BaNi2Ga in P63/mmc
functional: HSE06
formation energy: -0.31 eV per atom

Pd2AuIn in P42/mmc
functional: LDA
remark: doubtful: it includes the strain energy of another functional's geometry
formation energy: -0.37 eV per atom